Computed values

[r²SCAN+U] O6Ti2W (P21/c, #14) (remark: the magnetic order is undecided): magnetic moment = 0.22 μB per atom
[HSEsol] AlSb (F-43m): magnetic moment = 0.00 μB per atom
[r²SCAN+rVV10] NaPb31Se32 (Pm-3m): magnetic moment = 0.00 μB per atom
[r²SCAN+U] Sr23MgNi24O72 (Cm): magnetic moment = 0.00 μB per atom
[r2SCAN] FeO6Sr4 (C2/c, #15): magnetic moment = 0.00 μB per atom
[r2SCAN] GeSe4Zn2 (I-4, #82): magnetic moment = 0.00 μB per atom
[r²SCAN+rVV10] pyrochlore Ca2O7Sb2: magnetic moment = 0.00 μB per atom
[r2SCAN] Hf3MoZn2 (Cmmm): magnetic moment = 0.00 μB per atom
[r2SCAN] GeTh (Fm-3m, #225): magnetic moment = 0.00 μB per atom
[r²SCAN+U] Cu3GdO7Sr2 (Pmmm, #47): magnetic moment = 0.00 μB per atom
[r²SCAN+U] Ni8O16PdZn7 (R-3m, #166): magnetic moment = 0.06 μB per atom
[r²SCAN+rVV10] AlGeMn6 (P4/mmm, #123): magnetic moment = 0.38 μB per atom